compound & system & functional & remark & result \\
\hline
2H-MoTe2 (P63/mmc) with I on 2.08% of the Te sites (5.4×10²⁰ cm⁻³) & bulk layered crystal, periodic array of neutral dopants, at the undoped r2SCAN+rVV10 lattice, no spin-orbit coupling & r2SCAN on r2SCAN+rVV10 geometries & the same calculation in HSE06 missed its lab check & computed carrier-induced bandgap shift at matched electron density (undoped host, uniform neutralising background) -0.002 eV \\
cubic diamond (Fd-3m) with 1.56% substitution of C by Bi (dopant density 2.8×10²¹ cm⁻³) & periodic charge-neutral doping, pristine r2SCAN lattice constants, SOC not included & HSE06 on r2SCAN geometries & this method missed its lab check & computed carrier-induced bandgap shift at matched electron density (undoped host, uniform neutralising background) -0.071 eV; optical effective mass of the undoped host with the same number of electrons added in a jellium background 0.419 mₑ; bare plasma energy of the jellium-doped host at the same electron density 3.02 eV \\
Fd-3m Ge_(1−x)Mg_x with x = 1.56% (6.8×10²⁰ substitutional Mg atoms per cm³) & periodically repeated neutral dopants, lattice constants fixed at the undoped r2SCAN values, no SOC, L-point conduction band edge & r2SCAN meta-GGA & the same calculation in HSE06 missed its lab check; the band edge that is followed isn't the host's outermost in this method & computed energy gap change of the dopant-free host with an equal number of holes in a homogeneous neutralizing background 0.015 eV \\